Computed values

[r2SCAN+rVV10] α-AlF3(01-12) at its sixfold site, reaction Al(hfac)2* + F* → Al vacancy + AlF(hfac)2(g) at a top Al atom (originally bonded to 6 F), 1.92 nm² cell (remark: not checked against measurements; a state may be metastable): energy cost of releasing the etch product from the surface into the gas phase = 5.84 eV
[RPBE//r2SCAN+rVV10] fluorinated anatase TiO2(101) at an F density of 10.3 per nm², reaction Ti(NH3)* + 4 F* → Ti vacancy + TiF4(NH3)(g) at a top Ti atom (originally bonded to 4 O and 2 F), 1.16 nm² cell (remark: not checked against measurements): energy cost of releasing the etch product from the surface into the gas phase = 0.78 eV
[r2SCAN+rVV10] β-PbF2(111) surface, reaction Pb(py)* + 2 F* → Pb vacancy + PbF2(py)(g) (py = pyridine) at a top Pb atom (originally bonded to 7 F), 1.35 nm² cell (remark: not checked against measurements; the vacancy's form may be peculiar to r2SCAN+rVV10): energy cost of releasing the etch product from the surface into the gas phase = 2.49 eV
[RPBE//r2SCAN+rVV10] unpassivated NiO(100) surface, reaction Ni(tfac)2* + 2 H* (on O) → Ni vacancy holding 2 H + Ni(tfac)2(g) (tfac = trifluoroacetylacetonate) at a top Ni atom (originally bonded to 5 O), 1.38 nm² cell (remark: not checked against measurements; another spin state is close in energy; crowded by its periodic images): energy cost of releasing the etch product from the surface into the gas phase = -1.17 eV
[HSE06-D3(BJ)//r2SCAN+rVV10] pristine α-Al2O3(0001), reaction AlCl3(CH3CN)2* + 3 H* (on O) → Al vacancy holding 3 H + AlCl3(CH3CN)2(g) at a top Al atom (originally bonded to 3 O), 1.37 nm² cell (remark: not checked against measurements; a state may be metastable; crowded by its periodic images): energy cost of releasing the etch product from the surface into the gas phase = 3.48 eV
[r2SCAN+rVV10] (110)-oriented CuI surface, reaction Cu(CH3)* → Cu vacancy + Cu(CH3)(g) at a top Cu atom (originally bonded to 3 I), 1.52 nm² cell (remark: not checked against measurements; includes a rearrangement of the surface; the vacancy's form may be peculiar to r2SCAN+rVV10): energy cost of releasing the etch product from the surface into the gas phase = 2.97 eV
[r2SCAN+rVV10] β-ZrF4(100) with one added ZrF4 unit, reaction ZrBr4* → ZrBr4(g) at the added Zr atom (originally bonded to 6 F), 1.54 nm² cell (remark: not checked against measurements; a state may be metastable): energy cost of releasing the etch product from the surface into the gas phase = 1.39 eV
[ωB97M-V//r2SCAN+rVV10] (111)-oriented CaF2 surface, reaction Ca(Me2amd)* + F* → Ca vacancy + CaF(Me2amd)(g) (Me2amd = N,N'-dimethylacetamidinate) at a top Ca atom (originally bonded to 7 F), 1.52 nm² cell (remark: not checked against measurements): energy cost of releasing the etch product from the surface into the gas phase = 5.55 eV
[HSE06-D3(BJ)//r2SCAN+rVV10] (111)-oriented bixbyite Y2O3 with a clean surface, reaction Y(SCH3)3* + 3 H* (on O) → Y vacancy holding 3 H + Y(SCH3)3(g) at a top Y atom (originally bonded to 5 O), 1.94 nm² cell (remark: not checked against measurements; a state may be metastable): energy cost of releasing the etch product from the surface into the gas phase = 7.70 eV
[ωB97M-V//r2SCAN+rVV10] fluorinated (-111)-oriented slab of monoclinic ZrO2 with 18.0 × 10¹⁴ fluorine atoms per cm², reaction Zr(OH)3* + F* → Zr vacancy + ZrF(OH)3(g) at a top Zr atom (originally bonded to 6 F; already out on the surface, 6.4 Å from its lattice site), in a rebuilt form of the surface, 1.33 nm² cell (remark: not checked against measurements; a state may be metastable; includes a rearrangement of the surface; the surface has many rebuilt forms, and lower ones may exist; the surface is metastable, as it has a lower form): energy cost of releasing the etch product from the surface into the gas phase = 3.61 eV
[r2SCAN+rVV10] bare MgO(100), reaction MgCl2(N2H4)* + 2 H* (on O) → Mg vacancy holding 2 H + MgCl2(N2H4)(g) at a top Mg atom (originally bonded to 5 O), 1.41 nm² cell (remark: not checked against measurements; a state may be metastable): energy cost of releasing the etch product from the surface into the gas phase = 3.20 eV
[HSE06-D3(BJ)//r2SCAN+rVV10] hexacoordinate site on the (100) face of ScF3, reaction Sc(NH3)2* + 3 F* → Sc vacancy + ScF3(NH3)2(g) at a top Sc atom (originally bonded to 6 F), 1.62 nm² cell (remark: not checked against measurements; a state may be metastable; includes a rearrangement of the surface; the vacancy's form may be peculiar to r2SCAN+rVV10): energy cost of releasing the etch product from the surface into the gas phase = 4.16 eV
[RPBE//r2SCAN+rVV10] a-GaF3, reaction Ga(C2H5)2* + F* → Ga vacancy + GaF(C2H5)2(g) at a top Ga atom (originally bonded to 5 F), 1.39 nm² cell (remark: not checked against measurements; a state may be metastable; one site of one small amorphous model): energy cost of releasing the etch product from the surface into the gas phase = 1.15 eV
[HSE06-D3(BJ)//r2SCAN+rVV10] FeF3(01-12) slab at its fivefold-coordinated site, reaction Fe(hfac)2* + F* → Fe vacancy + FeF(hfac)2(g) at a top Fe atom (originally bonded to 5 F), 1.33 nm² cell (remark: not checked against measurements; a state may be metastable; crowded by its periodic images): energy cost of releasing the etch product from the surface into the gas phase = 2.16 eV
[ωB97M-V//r2SCAN+rVV10] (110)-oriented CuCl surface, reaction Cu(CNCH3)2* + Cl* → Cu vacancy + CuCl(CNCH3)2(g) at a top Cu atom (originally bonded to 3 Cl), 1.60 nm² cell (remark: not checked against measurements; the whole slab distorted, so it may not be the real surface): energy cost of releasing the etch product from the surface into the gas phase = 2.11 eV
[rev-vdW-DF2//r2SCAN+rVV10] (10-10)-oriented LaCl3 surface, reaction La(OH)2* + Cl* → La vacancy + LaCl(OH)2(g) at a top La atom (originally bonded to 8 Cl), 1.96 nm² cell (remark: not checked against measurements): energy cost of releasing the etch product from the surface into the gas phase = 4.96 eV